Simulation summary

| Formula | Space group | System | Functional | Result |
|---|---|---|---|---|
| cubic TiNaRbF6(110) | F-43m | slab thickness = 12.0 Å | PBE | average nearest-neighbor distance 2.040 Å; extent of the slab's atomic coordinates along the surface normal 11.62 Å; shortest interatomic distance 1.825 Å |
| IrGa3 | P42/mnm | (100) surface, 13.0 Å film | PBEsol | average nearest-neighbor distance 2.437 Å; extent of the slab's atomic coordinates along the surface normal 12.00 Å; shortest interatomic distance 2.366 Å |
| double perovskite InAgCs2F6(110) | Fm-3m | slab thickness = 9.6 Å | PBEsol | average nearest-neighbor distance 2.290 Å; extent of the slab's atomic coordinates along the surface normal 8.918 Å; shortest interatomic distance 2.013 Å |
| Sb | - | (0001) film, about 7 Å thick, with Sn for the outermost Sb | PBEsol | average nearest-neighbor distance 2.865 Å; out-of-plane distance between the outermost atoms 5.203 Å; substituent–host NN distance in the slab 2.865 Å |
| monoclinic TaInS2Se2(001) | P21/c | slab thickness = 9.5 Å | PBEsol | average nearest-neighbor distance 2.436 Å; extent of the slab's atomic coordinates along the surface normal 9.704 Å; shortest interatomic distance 2.230 Å |
| Ca2CuO3 | Immm | (001) surface, 12.0 Å film | PBEsol | average nearest-neighbor distance 2.051 Å; extent of the slab's atomic coordinates along the surface normal 9.876 Å; shortest interatomic distance 1.890 Å |
| tetragonal CdMn2Si(110) | P4/mmm | slab thickness = 3.9 Å | PBEsol | average nearest-neighbor distance 2.521 Å; extent of the slab's atomic coordinates along the surface normal 2.404 Å; shortest interatomic distance 2.403 Å |
| monoclinic Mo6Ti(100) | C2/m | slab thickness = 8.9 Å | PBEsol | average nearest-neighbor distance 2.551 Å; extent of the slab's atomic coordinates along the surface normal 7.234 Å; shortest interatomic distance 2.475 Å |
| hexagonal close-packed La(0001) | - | slab thickness = 14.9 Å | r²SCAN | average nearest-neighbor distance 3.685 Å; extent of the slab's atomic coordinates along the surface normal 12.02 Å; shortest interatomic distance 3.655 Å |
| trigonal Ni2Pd(11-20) | P-3m1 | slab thickness = 6.5 Å | PBEsol | average nearest-neighbor distance 2.405 Å; extent of the slab's atomic coordinates along the surface normal 5.411 Å; shortest interatomic distance 2.336 Å |
| Cd3ZnTe4 | Cm | (010) surface, 9.0 Å film | PBEsol | average nearest-neighbor distance 2.679 Å; extent of the slab's atomic coordinates along the surface normal 7.530 Å; shortest interatomic distance 2.563 Å |
| rhombohedral NbTaLi2O6(11-20) | R-3 | slab thickness = 7.8 Å | PBE | average nearest-neighbor distance 1.909 Å; extent of the slab's atomic coordinates along the surface normal 7.147 Å; shortest interatomic distance 1.778 Å |
| Nb4TeS3Se4 | - | 2D sheet | LDA | average nearest-neighbor distance 2.506 Å; out-of-plane distance between the outermost atoms 3.648 Å; unit cell dimension a 6.728 Å; mean interatomic distance between sulfur and its 3 nearest neighbouring atoms 2.433 Å; mean interatomic distance between tellurium and its 3 nearest neighbouring atoms 2.772 Å |
| rhombohedral AlScN2(11-20) | R-3m | slab thickness = 6.1 Å | PBEsol | average nearest-neighbor distance 1.937 Å; extent of the slab's atomic coordinates along the surface normal 4.670 Å; shortest interatomic distance 1.889 Å |
| orthorhombic VTiHfN3(010) | Imm2 | slab thickness = 4.4 Å | PBE | average nearest-neighbor distance 2.098 Å; extent of the slab's atomic coordinates along the surface normal 2.562 Å; shortest interatomic distance 2.085 Å |
| rutile VO2 | P42/mnm | (001) surface, 5.7 Å film | PBE | average nearest-neighbor distance 1.780 Å; extent of the slab's atomic coordinates along the surface normal 4.499 Å; shortest interatomic distance 1.746 Å |
| orthorhombic WTaSe4 | Pmmn | 2D sheet, 2-layer-thick film | PBE+D3(BJ) | average nearest-neighbor distance 2.551 Å; out-of-plane distance between the outermost atoms 9.754 Å; average spacing between adjacent layers 6.330 Å |
| monoclinic WNbSi4(100) | C2/m | slab thickness = 16.0 Å | PBEsol | average nearest-neighbor distance 2.584 Å; extent of the slab's atomic coordinates along the surface normal 14.38 Å; shortest interatomic distance 2.528 Å |
| A-type Sc2O3(0001) | - | slab thickness = 5.5 Å | PBEsol | average nearest-neighbor distance 2.110 Å; extent of the slab's atomic coordinates along the surface normal 4.052 Å; shortest interatomic distance 2.044 Å |
| epsilon-FeSi-type NiSi(001) | - | slab thickness = 6.7 Å | PBEsol | average nearest-neighbor distance 2.302 Å; extent of the slab's atomic coordinates along the surface normal 5.314 Å; shortest interatomic distance 2.270 Å |
| monoclinic NaSbO2(110) | C2/c | slab thickness = 9.2 Å | r²SCAN | average nearest-neighbor distance 2.049 Å; extent of the slab's atomic coordinates along the surface normal 7.303 Å; shortest interatomic distance 1.962 Å |
| orthorhombic MoW2Si6(001) | C222 | slab thickness = 13.2 Å | PBEsol | average nearest-neighbor distance 2.496 Å; extent of the slab's atomic coordinates along the surface normal 11.10 Å; shortest interatomic distance 2.430 Å |
| Ni | - | (0001)-cut slab, ~12 Å thick, outermost Ni replaced by Au | PBEsol | average nearest-neighbor distance 2.442 Å; out-of-plane distance between the outermost atoms 10.91 Å; substituent–host NN distance in the slab 2.833 Å |
| beta-Ga2O3 | C2/m | (100) surface, 6.0 Å film | PBEsol | average nearest-neighbor distance 1.868 Å; extent of the slab's atomic coordinates along the surface normal 4.115 Å; shortest interatomic distance 1.853 Å |
| Co | - | (111)-cut slab, ~8 Å thick, outermost Co replaced by Ag | PBEsol | average nearest-neighbor distance 2.408 Å; out-of-plane distance between the outermost atoms 6.718 Å; substituent–host NN distance in the slab 2.796 Å |
| CdSe | - | (10-10) film, about 15 Å thick, with Te for the outermost Se | PBEsol | average nearest-neighbor distance 2.638 Å; out-of-plane distance between the outermost atoms 13.61 Å; substituent–host NN distance in the slab 2.687 Å |
| α-LaC2(001) | - | slab thickness = 9.8 Å | r²SCAN | average nearest-neighbor distance 1.709 Å; extent of the slab's atomic coordinates along the surface normal 7.821 Å; shortest interatomic distance 1.282 Å |
| rhombohedral TaSeS | R3m | 2D sheet, 2-layer-thick film | PBE+D3(BJ) | average nearest-neighbor distance 2.510 Å; out-of-plane distance between the outermost atoms 9.202 Å; average spacing between adjacent layers 5.907 Å |
| CdMnS2 | Pmn21 | (100) surface, 6.1 Å film | PBE | average nearest-neighbor distance 2.397 Å; extent of the slab's atomic coordinates along the surface normal 4.429 Å; shortest interatomic distance 2.329 Å |
| trigonal Al3InP4(11-20) | P3m1 | slab thickness = 9.9 Å | PBE | average nearest-neighbor distance 2.379 Å; extent of the slab's atomic coordinates along the surface normal 8.761 Å; shortest interatomic distance 2.308 Å |
| trigonal Y3Si2I(11-20) | P-3m1 | slab thickness = 8.3 Å | PBEsol | average nearest-neighbor distance 2.803 Å; extent of the slab's atomic coordinates along the surface normal 6.400 Å; shortest interatomic distance 2.672 Å |
| TiS | P63/mmc | (10-10) surface, 5.6 Å film | PBEsol | average nearest-neighbor distance 2.387 Å; extent of the slab's atomic coordinates along the surface normal 4.689 Å; shortest interatomic distance 2.369 Å |